Crystal, Space group, System, Method, Remark, Result
monoclinic HfO2, P21/c, "C on O's site next to Y on Hf's site, charge 0, spin 1/2, on the O site with 3 Hf at a mean 2.08 Å, about C1 symmetry, nucleus: Hf with 7 O at 2.05 to 2.22 Å, 3.09 Å from the atom with the most spin", r2SCAN on HSE06 geometries, -, net spin within the atom's Voronoi cell 0.007 electrons
BAs, F-43m, in hydrostatic tension, r2SCAN, -, minimum B–As distance at maximum stress among atoms that are neighbors in the unstrained crystal 2.4 angstrom; maximum B–As bond length at peak stress (bonds as defined in the unstrained crystal) 2.40 angstrom
MoN, Pnma, "He trapped at a vacancy of Mo, He next to 6 N and 4 Mo, including the vacancy's formation, He taken from He gas, removed Mo referred to the pure element", PBEsol on rescaled r2SCAN geometries, "not checked against measurements; the defect's cell may have distorted, which slightly raises its energy", solution energy without ZPE correction 2.51 eV; solution energy E_sol with r²SCAN ZPE 2.62 eV
La2Si2O7 in non-crystalline form, -, "reaction Si-O + CH3OH → Si-OCH3 + H-O of one molecule with one Si-O bond, for one representative 1.66 Å Si–O bond, attacked Si coordinated by 4 O, leaving O by 2 Si, Si–O–Si angle 118°", rev-vdW-DF2 on r2SCAN+rVV10 geometries, "barely checked against measurements; a learned potential made the glass; other bonds change too; probably about 0.2 eV too low, to judge by coupled cluster on molecules; the search is unsure in glasses with a metal", energy of the activated complex relative to the free gas and the bare glass 2.63 eV
a-InGaO (In:Ga = 1:1), -, "Ga atom (neighbours O at 1.83, 1.85 and 1.86 Å; H at 1.64 Å; nearest metal In at 3.17 Å; 1.64 Å from the defect) at an O vacancy holding one H (charge -1; as H on metal; the missing O was bonded to 1 In and 2 Ga; nearest metals Ga at 1.7 Å, In at 2.0 Å, Ga at 3.0 Å, Ga at 3.5 Å and Ga at 3.5 Å)", LAK on r2SCAN geometries, "such values missed their lab check; a learned potential made the glass; it may ionize in a larger cell; metals trap two of the electrons, and in HSE06 such forms are almost never as stable as charge +1; includes a lasting rearrangement of the glass", ⁷¹Ga C_Q 13.4 MHz; η (EFG) 0.50
a single Ir adatom on Ti(0001) under 3% of biaxial compression, -, -, RPBE, not checked against measurements; probably depends on the cell's size; the program warned about an electronic state; the clean slab's structure differs between functionals, "Ed (hopping, easiest direction) 0.305 eV"
hydroxylated β-Ga2O3(010) with a terminal-OH coverage of 5.8 per nm² and a bridging-OH coverage of 5.8 per nm², -, "reaction O-Sn(iPr)(NMe2)2* + H2O → O-Sn(iPr)(NMe2)(OH)* + HNMe2 (co-reactant's ligand exchange; following O-H* + Sn(iPr)(NMe2)3 → O-Sn(iPr)(NMe2)2* + HNMe2; the grafted Sn is bonded to one O and two OH of the surface), lateral cell area of 1.37 nm²", transition-state theory on rev-vdW-DF2//r2SCAN+rVV10, r2SCAN+rVV10 missed its lab check on barriers; a barrierless path may exist; a higher saddle may lie on the way; the barrier may be largely the molecule's release from another site; the products lie above the transition state; the reference surface relaxed to a lower form, log10(k/s⁻¹) from the adsorbed state at 300 °C 7.6; log10(k/s⁻¹) from the adsorbed state at 400 °C 8.3
non-crystalline In–Ga–Zn oxide with [In]:[Ga]:[Zn] = 1:2:1, -, "O atom (bonded to 2 Ga and 1 Zn; 3.91 Å from the defect) at an O vacancy (charge +2; the missing O was bonded to 2 In, 1 Ga and 1 Zn; nearest metals In at 2.3 Å, In at 2.5 Å, Ga at 2.5 Å, Zn at 2.5 Å and In at 3.3 Å)", HSE06 on r2SCAN geometries, such values missed their lab check; a learned potential made the glass, ¹⁷O quadrupolar coupling constant C_Q 5.21 MHz
non-crystalline In–Ga–Zn oxide with [In]:[Ga]:[Zn] = 5:1:3, -, "Zn atom (neighbours O at 1.98, 2.02 and 2.04 Å; H at 1.70 Å; nearest metal Zn at 2.92 Å; 1.7 Å from the defect) at an O vacancy holding one H (charge +1; as H on metal; the missing O was bonded to 2 In and 2 Zn; nearest metals In at 1.9 Å, Zn at 2.0 Å, Zn at 2.4 Å, In at 2.6 Å and Ga at 3.5 Å)", r2SCAN, such values missed their lab check; a learned potential made the glass, ⁶⁷Zn quadrupolar coupling constant C_Q -14.2 MHz; η (EFG) 0.49
HCHO/Rh(100), -, -, rev-vdW-DF2, -, "ΔZPE_ads 0.02 eV; Bader charge on the adsorbate (net) -0.52 e; work-function difference between the surface with and without the adsorbate, one adsorbate per 1.16 nm² -0.20 eV; top harmonic vibrational frequency of the adsorbed species 2869 1/cm"
RhSi, Pnma, "Mn migration by the vacancy mechanism, on Rh's site, paired with a vacancy of Rh, axes b < a < c", PBEsol on r2SCAN geometries, not checked against measurements; an upper bound; activation energies built on it missed their lab check, Em along [010] 2.85 eV; upper estimate of the hopping barrier for two-dimensional migration within the (001) plane 2.98 eV; upper limit on the migration energy for diffusion in all three dimensions 3.69 eV; energy of the highest solute–vacancy exchange transition state above the lowest-energy solute–vacancy pair 2.44 eV
bare (111)-oriented gold surface, -, "ordered monolayer of the amine C6H7N (R-NH2 → RNH2*, R = phenyl), surface density 3.43 molecules per nm², 1 in each cell", r2SCAN+rVV10 on rev-vdW-DF2 geometries, this kind of calculation missed its lab check; such changes were mostly too negative; without the herringbone reconstruction, work function shift ΔΦ on coating -1.49 eV
a-InGaO (In:Ga = 1:2), -, "O atom (bonded to 2 In and 1 Ga; 2.83 Å from the defect) at an O vacancy (charge +2; the missing O was bonded to 3 Ga; nearest metals Ga at 1.9 Å, Ga at 2.1 Å, Ga at 2.4 Å, Ga at 3.1 Å and In at 3.3 Å)", HSE06 on r2SCAN geometries, such values missed their lab check; a learned potential made the glass, ¹⁷O quadrupolar coupling constant C_Q 6.53 MHz
densified vitreous SiO2, -, "reaction Si-O + NH3 → Si-NH2 + H-O of one molecule with one Si-O bond, attack on Si bonded to 4 O, cleaving one 1.63 Å bond to O that bridges 2 Si at 138°, site chosen for low product energy", r2SCAN+rVV10, the glass is a bond-switching model; other bonds change too, ZPVE contribution to the reactant-complex energy (w.r.t. the infinitely separated molecule and glass) 0.19 eV; ZPVE contribution to the reaction energy ΔEr (w.r.t. the gas-phase reactant and guest-free glass) 0.16 eV
β-Si3N4(0001) with 6.0 NH2 and 6.0 NH per nm², -, "band of the antisymmetric N-H stretch of weakly hydrogen-bonded NH2 bonded to Si (one mode per cell) at the reacting site before the step N-H* + SiCl4 → N-SiCl3* + HCl, 1.5 nm² cell", PBEsol, -, average length of the stretching bonds 1.023 angstrom
"Co(CO)3(NO)(ads) on (Al,Co)-terminated CoAl(110) with preadsorbed Al (14.3 nm⁻²)", -, lateral cell area: 0.91 nm², RPBE//rev-vdW-DF2, the same calculation in rev-vdW-DF2 missed its lab check on clean surfaces; the surface itself rearranges; the layer rearranges into a lower form than its reference; an adsorbed state may be short-lived, energy of adsorption (negative = exothermic) -1.43 eV; ΔE_ads relative to the clean surface (positive = weaker adsorption) -0.33 eV
CH2CH2CH2CHCH ring adsorbed on Hf/N-terminated HfN(100), -, -, detailed balance with unit sticking on optB88-vdW//rev-vdW-DF2, the same calculation in rev-vdW-DF2 missed its lab check on binding energies, log10 of the rate constant for desorption in s⁻¹ at 200 °C 3.5; log10 of the rate constant for desorption in s⁻¹ at 300 °C 6.0; log10 of the rate constant for desorption in s⁻¹ at 400 °C 7.7
Si on C's site near the interface of nitrided SiO2 on the polar faces of 4H-SiC, -, "0.4 Å into the 4H-SiC from interface 2, the C face, (000-1), of 4H-SiC against nitrided SiO2, at a site bonded to 1 O + 3 Si", HSE06, one site in one model; this method missed its lab check, "optical charge-transition level from charge +1 to 0, relative to the 4H-SiC VBM 0.61 eV; E_rel (q: +1 → 0, after the vertical transition) 0.49 eV; optical charge-transition level from charge 0 to +1, relative to the 4H-SiC VBM -0.05 eV; E_rel (q: 0 → +1, after the vertical transition) 0.17 eV; configuration-coordinate difference ΔQ between the +1 and 0 charge states 1.0 amu^½ Å"
gaseous RhMe(CO)3, -, name: tricarbonyl(methyl)rhodium, G0W0@ωB97X-D3(BJ)//ωB97X-D3(BJ), not checked against measurements, "BE of occupied level 13 (levels counted from the highest, degeneracies grouped) 19.7 eV; BE of occupied level 14 (levels counted from the highest, degeneracies grouped) 21.5 eV; BE of occupied level 15 (levels counted from the highest, degeneracies grouped) 35.4 eV"
polar Pca2₁ HfO2 with cation-site fractions of 6.25% Y and 6.25% V, -, "unstressed, one Hf28Y2V2O64 SQS, +P to −P along the lowest unconstrained path located, 32 f.u. switched", r2SCAN+rVV10, not checked against measurements; the saddle is unconfirmed, "energy barrier to polarisation reversal, ΔEb 15.0 meV per formula unit"
"AlCl3* → AlCl2* + Cl* on F-precovered, Al-terminated Al3Ti(110) (15.0 F/nm²)", -, lateral cell area: 1.4 nm², RPBE//rev-vdW-DF2, the surface itself rearranges; the layer rearranges into a lower form than its reference; an adsorbed state may be short-lived; the saddle has no imaginary mode on a rigid slab; counts from the reactant's rearranged layer; may include a further rebuilding of the surface, transition-state energy relative to the adsorbed reactant 0.52 eV
"Al–(Me-amd) bond cleavage in Al(Me-amd)(C2H5)2* on Al-terminated Ni2Al3(10-11), giving Al(C2H5)2* + Me-amd*", -, "Me-amd: N,N'-dimethylacetamidinate", harmonic transition-state theory on RPBE//rev-vdW-DF2, -, "log10 of the forward rate coefficient in s⁻¹ at 200 °C 5.3; log10 of the forward rate coefficient in s⁻¹ at 300 °C 6.8; log10 of the forward rate coefficient in s⁻¹ at 400 °C 7.9; log10 of the reverse rate coefficient in s⁻¹ per surface site at 300 °C, for unit coverages of the reacting species -1.4; log10 of the reaction probability per incident gas molecule at 300 °C -12.3"
zinc adatom on a free-standing trigonal-prismatic (2H) WSe2 monolayer, -, -, dielectric-dependent range-separated hybrid r2SCAN, a charge is only barely stable; such values missed their lab check, (+/0) donor level above the valence band 0.05 eV; (+/0) donor level below the conduction band 2.53 eV; vacuum-aligned ε(+1/0) -5.72 eV
titanium carbide (TiC), No. 225, "Rh diffusing by the vacancy mechanism, substitutional on the Ti site, paired with V_Ti", RPBE on r2SCAN geometries, not checked against measurements; an upper bound; a lower path may be missing; activation energies built on it missed their lab check, activation energy for migration in three dimensions 5.22 eV; energy of the highest solute–vacancy exchange transition state above the lowest-energy solute–vacancy pair 4.14 eV